Crystal  Symmetry  Case  Functional  Remark  Result  experimental value
HfZrBSi  P4/mmm  on the lattice of HfZrCSi  PBEsol  -  density of states N(E) averaged over approximately EF ± 0.2 eV 0.366 states/eV per atom; avg. Fermi velocity vF 7.024 10⁵ m/s; direction-averaged Drude plasma frequency 5.643 eV; in-plane Drude plasma frequency 5.640 eV; direction-averaged resistivity scaling figure of merit (ρ0λ) 11.20 10⁻¹⁶ Ω m²; (ρλ)_ab 11.20 10⁻¹⁶ Ω m²  -
TaGeC2  R3m, No. 160  -  r2SCAN  -  density of states N(E) averaged over approximately EF ± 0.2 eV 0.312 states/eV per atom; avg. Fermi velocity vF 4.623 10⁵ m/s  -
Zr2Ni  I4/mcm, No. 140  at p = 1.5 GPa  LDA (VWN)  -  density of states N(E) averaged over approximately EF ± 0.2 eV 1.015 states/eV per atom  -
hcp yttrium  -  -  PBE  -  density of states N(E) averaged over approximately EF ± 0.2 eV 1.986 states/eV per atom  -
AlRhCu6  P-6m2, No. 187  -  PBEsol  -  density of states N(E) averaged over approximately EF ± 0.2 eV 0.372 states/eV per atom; G_Hill 58.61 GPa; polycrystalline Young's modulus (Hill) 158.1 GPa; C11 260.1 GPa; C12 157.0 GPa; C13 107.4 GPa  -
A15 Ta3Si  -  -  PBEsol  -  density of states N(E) averaged over approximately EF ± 0.2 eV 1.045 states/eV per atom  -
L12 Pt3Sn  Pm-3m  -1% biaxial strain in the (001) plane  PBEsol  -  density of states N(E) averaged over approximately EF ± 0.2 eV 0.286 states/eV per atom; avg. Fermi velocity vF 3.275 10⁵ m/s; direction-averaged Drude plasma frequency 2.371 eV; in-plane Drude plasma frequency 2.467 eV; unscreened plasma frequency along c 2.167 eV; direction-averaged resistivity scaling figure of merit (ρ0λ) 30.75 10⁻¹⁶ Ω m²  -
AlB2-type zirconium diboride  -  +1.6% [11-20] uniaxial strain, lateral dimensions fixed  PBE  -  density of states N(E) averaged over approximately EF ± 0.2 eV 0.102 states/eV per atom; E_strain 4.342 meV atom⁻¹; σ_uniaxial (tensile > 0) 8.649 GPa  -
tin monosulfide  P42/mmc, No. 131  -  r2SCAN  -  density of states N(E) averaged over approximately EF ± 0.2 eV 0.504 states/eV per atom; avg. Fermi velocity vF 4.556 10⁵ m/s  -
NbRuRhGa  P4mm, No. 99  -  r2SCAN  -  density of states N(E) averaged over approximately EF ± 0.2 eV 0.636 states/eV per atom; avg. Fermi velocity vF 4.031 10⁵ m/s; direction-averaged Drude plasma frequency 4.729 eV; in-plane Drude plasma frequency 4.940 eV; unscreened plasma frequency along c 4.273 eV; direction-averaged resistivity scaling figure of merit (ρ0λ) 11.05 10⁻¹⁶ Ω m²  -
AuAgCd2  Fm-3m  -  r2SCAN+rVV10  -  density of states N(E) averaged over approximately EF ± 0.2 eV 0.239 states/eV per atom; avg. Fermi velocity vF 15.08 10⁵ m/s  -
fluorite-type niobium dihydride  Fm-3m, No. 225  -  PBEsol  -  density of states N(E) averaged over approximately EF ± 0.2 eV 0.327 states/eV per atom; avg. Fermi velocity vF 5.391 10⁵ m/s; G_Hill 80.80 GPa; polycrystalline Young's modulus (Hill) 212.7 GPa; C11 288.3 GPa; C12 145.4 GPa  -
AlB2-type NbB2  P6/mmm  at 2 GPa  PBEsol  -  density of states N(E) averaged over approximately EF ± 0.2 eV 0.333 states/eV per atom; avg. Fermi velocity vF 8.345 10⁵ m/s; G_Hill 224.4 GPa; polycrystalline Young's modulus (Hill) 542.7 GPa; C11 632.5 GPa; C12 128.2 GPa  NbB2 (P6/mmm) at ambient pressure: Young's modulus = 630 GPa
β′-MgAg  -  -  LAK  -  density of states N(E) averaged over approximately EF ± 0.2 eV 0.278 states/eV per atom; avg. Fermi velocity vF 13.21 10⁵ m/s; G_Hill 27.87 GPa; polycrystalline Young's modulus (Hill) 72.32 GPa; C11 74.97 GPa; C12 51.79 GPa  C11 = 84 GPa (B2, single crystal, 298 K), C12 = 56 GPa (B2, single crystal, 298 K)
AgMo3  Pm-3m, No. 221  -  PBEsol  -  density of states N(E) averaged over approximately EF ± 0.2 eV 0.604 states/eV per atom; avg. Fermi velocity vF 6.347 10⁵ m/s; G_Hill 96.98 GPa; polycrystalline Young's modulus (Hill) 257.0 GPa; C11 303.9 GPa; C12 214.8 GPa  -
LaRh2B2C  I4/mmm, No. 139  lattice fixed to that of LaNi2B2C  WC  -  density of states N(E) averaged over approximately EF ± 0.2 eV 0.345 states/eV per atom  -
TiCoCu2  P4mm, No. 99  -  PBE  doubtful  density of states N(E) averaged over approximately EF ± 0.2 eV 0.544 states/eV per atom  -
BaMg2Si2  I4/mmm, No. 139  -  optB88-vdW  -  density of states N(E) averaged over approximately EF ± 0.2 eV 0.179 states/eV per atom  -
C15 ZrW2  -  under biaxial strain of +1% in the (110) plane  AM05  -  density of states N(E) averaged over approximately EF ± 0.2 eV 0.461 states/eV per atom  -
CsCl-type LaIn  Pm-3m  -  r2SCAN  -  density of states N(E) averaged over approximately EF ± 0.2 eV 0.449 states/eV per atom; avg. Fermi velocity vF 4.026 10⁵ m/s  -
TiWC  I-4m2  -  r2SCAN  -  density of states N(E) averaged over approximately EF ± 0.2 eV 0.501 states/eV per atom; G_Hill 107.3 GPa; polycrystalline Young's modulus (Hill) 278.1 GPa; C11 485.4 GPa; C12 135.2 GPa; C13 137.0 GPa  -
NaAg2  Fd-3m, No. 227  under biaxial strain of +1% in the (001) plane  PBE  -  density of states N(E) averaged over approximately EF ± 0.2 eV 0.273 states/eV per atom; E_strain 0.913 meV atom⁻¹; average in-plane stress (σxx + σyy)/2 (tensile > 0) 0.648 GPa  -
β-brass (CuZn)  Pm-3m, No. 221  -  r2SCAN  -  density of states N(E) averaged over approximately EF ± 0.2 eV 0.235 states/eV per atom; avg. Fermi velocity vF 13.40 10⁵ m/s; G_Hill 41.04 GPa; polycrystalline Young's modulus (Hill) 111.7 GPa; C11 145.3 GPa; C12 127.9 GPa  shear modulus = 36.9 GPa (298 K, Hill average of single-crystal elastic constants, ultrasonic), C11 = 129.1 GPa (bcc, single crystal, ordered), C12 = 109.7 GPa (single crystal); CuZn (bcc): Young's modulus = 98.067 GPa (polycrystal)
AgSn2  Fm-3m, No. 225  -  PBE  doubtful  density of states N(E) averaged over approximately EF ± 0.2 eV 0.570 states/eV per atom; avg. Fermi velocity vF 10.04 10⁵ m/s  -
211 MAX phase Ti2AlC  -  +2% biaxial strain in (0001), no Poisson relaxation  r2SCAN  -  density of states N(E) averaged over approximately EF ± 0.2 eV 0.319 states/eV per atom; E_strain 12.88 meV atom⁻¹; average in-plane stress (σxx + σyy)/2 (tensile > 0) 7.146 GPa  -
Au2InSn  P-6m2, No. 187  lattice fixed to that of Au2AgSn  PBEsol  -  density of states N(E) averaged over approximately EF ± 0.2 eV 0.294 states/eV per atom; direction-averaged Drude plasma frequency 6.942 eV; in-plane Drude plasma frequency 7.294 eV; direction-averaged resistivity scaling figure of merit (ρ0λ) 11.96 10⁻¹⁶ Ω m²; (ρλ)_ab 11.28 10⁻¹⁶ Ω m²; ρλ product along [001] 13.63 10⁻¹⁶ Ω m²  -
YRu2Si2  I4/mmm  -  PBEsol  -  density of states N(E) averaged over approximately EF ± 0.2 eV 0.521 states/eV per atom; G_Hill 83.02 GPa; polycrystalline Young's modulus (Hill) 213.1 GPa; C11 274.9 GPa; C12 120.1 GPa; C13 111.8 GPa  -
hexagonal rhenium diboride  P63/mmc, No. 194  at p = 4 GPa  r2SCAN  -  density of states N(E) averaged over approximately EF ± 0.2 eV 0.195 states/eV per atom  -
AuIn2  Fm-3m  -2% biaxial strain in the (001) plane  PW91  -  density of states N(E) averaged over approximately EF ± 0.2 eV 0.334 states/eV per atom; avg. Fermi velocity vF 11.71 10⁵ m/s  -
VTiC  R3m, No. 160  -  PW91  -  density of states N(E) averaged over approximately EF ± 0.2 eV 0.863 states/eV per atom; avg. Fermi velocity vF 2.731 10⁵ m/s  -
HfZr2NbN4  P-6m2, No. 187  -  vdW-DF-cx  -  density of states N(E) averaged over approximately EF ± 0.2 eV 0.361 states/eV per atom  -
δ-AuSn  P63/mmc  -  PBE  -  density of states N(E) averaged over approximately EF ± 0.2 eV 0.340 states/eV per atom; avg. Fermi velocity vF 11.42 10⁵ m/s  -